Simulation summary

short-circuited Pd(001)/PbZr$_{0.5}$Ti$_{0.5}$O$_3$(001)/Pd(001) capacitor with a tetragonal P4mm film, 16 cation planes thick, ending in (Zr,Ti)O2 below and PbO above, ordered alloy, fcc Pd strained to fit the film, single domain, polarized toward the top interface, at the interface that the polarization points toward by r²SCAN+rVV10 (remark: not checked against measurements) => film–electrode spacing, measured from the outermost cations to the first electrode plane 2.10 Å, vertical buckling in the electrode's terminating layer at the interface 0.00 Å, Bader charge per unit area of the electrode half nearer the interface -1.52 e/nm², average Bader charge of the film's outermost O atoms -1.17 e, signed distance from the film's outermost cation plane to its outermost oxygen atom (outward positive) -0.46 Å
shorted MIM capacitor with a wurtzite GaN(0001) layer and SrVO$_3$(001) electrodes (VO$_2$ termination), 8 cation planes thick, cubic perovskite SrVO3 strained to fit the film, abrupt single-domain model, at the interface that the polarization points toward by r²SCAN+rVV10 (remark: not checked against measurements; an electrode reconstructed) => film–electrode spacing, measured from the outermost cations to the first electrode plane 2.13 Å, vertical buckling in the electrode's terminating layer at the interface 0.47 Å, Bader charge per unit area of the electrode half nearer the interface -3.10 e/nm², average Bader charge of the film's outermost N atoms -1.60 e, signed distance from the film's outermost cation plane to its outermost nitrogen atom (outward positive) -0.54 Å
a shorted capacitor of monoclinic (P21/c) HfO2 (001) between Ru(0001) electrodes, 8 cation planes thick, clamped to the polar phase's lattice, twofold axis a along the polar phase's long axis, hcp Ru strained to fit the film, abrupt single-domain model, at the narrower of its two interfaces by r²SCAN+rVV10 (remark: not checked against measurements; the electrode is strained by up to 6.4%) => film–electrode spacing, measured from the outermost cations to the first electrode plane 2.80 Å, vertical buckling in the electrode's terminating layer at the interface 0.25 Å, Bader charge per unit area of the electrode half nearer the interface 0.50 e/nm², average Bader charge of the film's outermost O atoms -1.23 e, signed distance from the film's outermost cation plane to its outermost oxygen atom (outward positive) 1.06 Å
shorted capacitor of tetragonal (P4mm) BaTiO3 (001) between Ru(0001) electrodes, 11 cation planes thick, ending in BaO, hcp Ru strained to fit the film, single domain, at the interface that the polarization points toward by r²SCAN+rVV10 (remark: not checked against measurements; an interface reacted) => film–electrode spacing, measured from the outermost cations to the first electrode plane 3.43 Å, vertical buckling in the electrode's terminating layer at the interface 0.04 Å, Bader charge per unit area of the electrode half nearer the interface -1.51 e/nm², average Bader charge of the film's outermost O atoms -1.24 e, signed distance from the film's outermost cation plane to its outermost oxygen atom (outward positive) -0.16 Å
(0001)-oriented wurtzite Al$_{0.67}$Sc$_{0.33}$N between shorted (110)-oriented molybdenum electrodes, 8 cation planes thick, ordered alloy with zigzag chains of the rarer cation, bcc Mo strained to fit the film, single domain, with 1/3 O added for each outermost cation at its top interface, polarized away from the top interface, at the interface that the polarization points away from by r²SCAN+rVV10 (remark: not checked against measurements; an interface reacted) => film–electrode spacing, measured from the outermost cations to the first electrode plane 2.79 Å, vertical buckling in the electrode's terminating layer at the interface 0.73 Å, Bader charge per unit area of the electrode half nearer the interface 6.22 e/nm², average Bader charge of the film's outermost N atoms -1.85 e, average Bader charge of the film's outermost O atoms -1.46 e, signed distance from the film's outermost cation plane to its outermost nitrogen atom (outward positive) 2.80 Å
a shorted capacitor of wurtzite Al0.67Sc0.33N (0001) on W(110) and under Al(111), 8 cation planes thick, ordered alloy with zigzag chains of the rarer cation, bcc W and fcc Al strained to fit the film, abrupt single-domain model, polarized away from the top interface, at the interface that the polarization points toward by r²SCAN+rVV10 (remark: not checked against measurements; an electrode reconstructed) => film–electrode spacing, measured from the outermost cations to the first electrode plane 2.60 Å, vertical buckling in the electrode's terminating layer at the interface 0.35 Å, Bader charge per unit area of the electrode half nearer the interface -3.85 e/nm², average Bader charge of the film's outermost N atoms -2.21 e, signed distance from the film's outermost cation plane to its outermost nitrogen atom (outward positive) -0.35 Å
tetragonal P4mm BaTiO$_3$ (001) grown on a SrO-terminated SrRuO$_3$(001) bottom electrode and capped with an Ir(001) top electrode, in short circuit, 17 cation planes thick, ending in TiO2, cubic perovskite SrRuO3 and fcc Ir strained to fit the film, abrupt single-domain model, polarized away from the top interface, at the interface that the polarization points toward by r²SCAN+rVV10 (remark: not checked against measurements) => film–electrode spacing, measured from the outermost cations to the first electrode plane 1.88 Å, vertical buckling in the electrode's terminating layer at the interface 0.12 Å, Bader charge per unit area of the electrode half nearer the interface 0.47 e/nm², average Bader charge of the film's outermost O atoms -1.32 e, signed distance from the film's outermost cation plane to its outermost oxygen atom (outward positive) -0.09 Å
a shorted capacitor of tetragonal (P4mm) BaTiO3 (001) between Pt(001) electrodes, 17 cation planes thick, ending in TiO2, fcc Pt strained to fit the film, abrupt single-domain model, with Hf in place of all the outermost cations at its top interface, polarized toward the top interface, reached by spontaneous reversal from the opposite polarity, at the interface that the polarization points toward by r²SCAN+rVV10 (remark: not checked against measurements) => film–electrode spacing, measured from the outermost cations to the first electrode plane 2.15 Å, vertical buckling in the electrode's terminating layer at the interface 0.00 Å, Bader charge per unit area of the electrode half nearer the interface -2.00 e/nm², average Bader charge of the film's outermost O atoms -1.24 e, signed distance from the film's outermost cation plane to its outermost oxygen atom (outward positive) -0.34 Å
shorted metal-ferroelectric-metal structure of Pca2_1 Hf$_{0.5}$Zr$_{0.5}$O$_2$(001) with Mo(110) as top and bottom electrodes, 8 cation planes thick, ordered alloy, bcc Mo strained to fit the film, abrupt single-domain model, polarization counted from cubic fluorite, with Sr in place of all the outermost cations and 1 O removed for each outermost cation at its top interface, polarized toward the top interface, at the interface that the polarization points toward by r²SCAN+rVV10 (remark: not checked against measurements; the film became distorted at an interface; the film reconstructed here) => film–electrode spacing, measured from the outermost cations to the first electrode plane 3.28 Å, vertical buckling in the electrode's terminating layer at the interface 0.08 Å, Bader charge per unit area of the electrode half nearer the interface -2.84 e/nm²
a shorted capacitor of polar (Pca21) Hf0.5Zr0.5O2 (111) between Rh(111) electrodes, 6 cation planes thick, ordered alloy, fcc Rh strained to fit the film, abrupt single-domain model, polarization counted from cubic fluorite, with 1 O removed for each outermost cation at its top interface, polarized toward the top interface, at the interface that the polarization points toward by r²SCAN+rVV10 (remark: not checked against measurements) => film–electrode spacing, measured from the outermost cations to the first electrode plane 2.16 Å, vertical buckling in the electrode's terminating layer at the interface 0.41 Å, Bader charge per unit area of the electrode half nearer the interface -7.47 e/nm²
short-circuited VN(111)/Zn$_{0.67}$Mg$_{0.33}$O(0001)/VN(111) capacitor with a wurtzite film and N-terminated electrodes, abrupt single-domain model, film of 8 cation layers, zigzag-chain ordering of the minority cation, NaCl-type VN coherently strained to the film, at the interface where P points from the film into the electrode by r²SCAN+rVV10 (remark: not checked against measurements; an electrode reconstructed) => film–electrode spacing, measured from the outermost cations to the first electrode plane 1.94 Å, vertical buckling in the electrode's terminating layer at the interface 0.04 Å, Bader charge per unit area of the electrode half nearer the interface -4.05 e/nm², average Bader charge of the film's outermost O atoms -1.37 e, signed distance from the film's outermost cation plane to its outermost oxygen atom (outward positive) -0.64 Å
short-circuited Au(001)/PbZr$_{0.5}$Ti$_{0.5}$O$_3$(001)/Au(001) capacitor with a tetragonal P4mm film, 16 cation planes thick, ending in (Zr,Ti)O2 below and PbO above, ordered alloy, fcc Au strained to fit the film, abrupt single-domain model, polarized away from the top interface, at the interface that the polarization points away from by r²SCAN+rVV10 (remark: not checked against measurements) => film–electrode spacing, measured from the outermost cations to the first electrode plane 2.66 Å, vertical buckling in the electrode's terminating layer at the interface 0.28 Å, Bader charge per unit area of the electrode half nearer the interface 0.86 e/nm², average Bader charge of the film's outermost O atoms -1.14 e, signed distance from the film's outermost cation plane to its outermost oxygen atom (outward positive) 0.46 Å
shorted metal-ferroelectric-metal structure of Pca2_1 ZrO$_2$(001) with Au(111) as top and bottom electrodes, 8 cation planes thick, fcc Au strained to fit the film, abrupt single-domain model, polarization counted from cubic fluorite, at the interface that the polarization points toward by r²SCAN+rVV10 (remark: not checked against measurements; an electrode reconstructed; the film reconstructed here) => film–electrode spacing, measured from the outermost cations to the first electrode plane 2.69 Å, vertical buckling in the electrode's terminating layer at the interface 0.49 Å, Bader charge per unit area of the electrode half nearer the interface -2.39 e/nm², average Bader charge of the film's outermost O atoms -1.27 e, signed distance from the film's outermost cation plane to its outermost oxygen atom (outward positive) 0.41 Å
short-circuited HfN(111)/Zn$_{0.67}$Mg$_{0.33}$O(0001)/HfN(111) capacitor with a wurtzite film and N-terminated electrodes, 8 cation monolayers, zigzag-chain minority-cation order, rs-HfN epitaxially strained to the film, abrupt interfaces, single-domain state, values for the interface that P points away from by r²SCAN+rVV10 (remark: not checked against measurements; an electrode reconstructed) => film–electrode spacing, measured from the outermost cations to the first electrode plane 3.05 Å, vertical buckling in the electrode's terminating layer at the interface 0.06 Å, Bader charge per unit area of the electrode half nearer the interface 3.53 e/nm², average Bader charge of the film's outermost O atoms -1.39 e, signed distance from the film's outermost cation plane to its outermost oxygen atom (outward positive) 0.57 Å
short-circuited TiN(111)/Pca2_1-Hf$_{0.5}$Zr$_{0.5}$O$_2$(001)/TiN(111) heterostructure with each electrode terminated by its N plane, 8 cation planes thick, ordered alloy, rock-salt TiN strained to fit the film, abrupt single-domain model, polarization counted from cubic fluorite, with 1/2 H added for each outermost cation at its top interface, polarized toward the top interface, at the interface that the polarization points away from by r²SCAN+rVV10 (remark: not checked against measurements; an electrode reconstructed) => film–electrode spacing, measured from the outermost cations to the first electrode plane 3.65 Å, vertical buckling in the electrode's terminating layer at the interface 0.24 Å, Bader charge per unit area of the electrode half nearer the interface 2.58 e/nm², average Bader charge of the film's outermost O atoms -1.28 e, signed distance from the film's outermost cation plane to its outermost oxygen atom (outward positive) 1.37 Å
shorted Hf$_{0.5}$Zr$_{0.5}$O$_2$-based FeCAP (Pca21 phase, (001) orientation) with CoSi$_2$(001) electrodes terminated by silicon, 8 cation planes thick, ordered alloy, fluorite-type CoSi2 strained to fit the film, abrupt single-domain model, polarization counted from cubic fluorite, with 1/2 O removed and 1/2 N added for each outermost cation at its top interface, polarized away from the top interface, at the interface that the polarization points away from by r²SCAN+rVV10 (remark: not checked against measurements; the electrode is strained by up to 5.1%) => film–electrode spacing, measured from the outermost cations to the first electrode plane 2.71 Å, vertical buckling in the electrode's terminating layer at the interface 0.23 Å, Bader charge per unit area of the electrode half nearer the interface 6.88 e/nm², average Bader charge of the film's outermost N atoms -2.09 e, average Bader charge of the film's outermost O atoms -1.50 e, signed distance from the film's outermost cation plane to its outermost nitrogen atom (outward positive) 1.43 Å
short-circuited TiN(111)/Pca2_1-ZrO$_2$(001)/TiN(111) heterostructure with each electrode terminated by its Ti plane, 8 cation planes thick, rock-salt TiN strained to fit the film, abrupt single-domain model, polarization counted from cubic fluorite, with 1/2 O added and 1/2 H added for each outermost cation at its top interface, polarized toward the top interface, at the interface that the polarization points away from by r²SCAN+rVV10 (remark: not checked against measurements) => film–electrode spacing, measured from the outermost cations to the first electrode plane 2.79 Å, vertical buckling in the electrode's terminating layer at the interface 0.17 Å, Bader charge per unit area of the electrode half nearer the interface 6.01 e/nm², average Bader charge of the film's outermost O atoms -1.41 e, signed distance from the film's outermost cation plane to its outermost oxygen atom (outward positive) 1.67 Å
(0001)-oriented wurtzite-type Zn$_{0.67}$Mg$_{0.33}$O between N-terminated MoN(0001) electrodes at zero bias, 8 cation planes thick, ordered alloy with zigzag chains of the rarer cation, NiAs-type MoN strained to fit the film, abrupt single-domain model, at the interface that the polarization points toward by r²SCAN+rVV10 (remark: not checked against measurements; an electrode reconstructed) => film–electrode spacing, measured from the outermost cations to the first electrode plane 1.91 Å, vertical buckling in the electrode's terminating layer at the interface 0.04 Å, Bader charge per unit area of the electrode half nearer the interface -4.39 e/nm², average Bader charge of the film's outermost O atoms -1.36 e, signed distance from the film's outermost cation plane to its outermost oxygen atom (outward positive) -0.63 Å
short-circuited Ir(001)/KNbO$_3$(001)/Ir(001) capacitor with a tetragonal P4mm film, 16 cation planes thick, ending in NbO2 below and KO above, fcc Ir strained to fit the film, abrupt single-domain model, polarized toward the top interface, at the interface that the polarization points toward by r²SCAN+rVV10 (remark: not checked against measurements) => film–electrode spacing, measured from the outermost cations to the first electrode plane 2.64 Å, vertical buckling in the electrode's terminating layer at the interface 0.25 Å, Bader charge per unit area of the electrode half nearer the interface 0.49 e/nm², average Bader charge of the film's outermost O atoms -1.11 e, signed distance from the film's outermost cation plane to its outermost oxygen atom (outward positive) 0.25 Å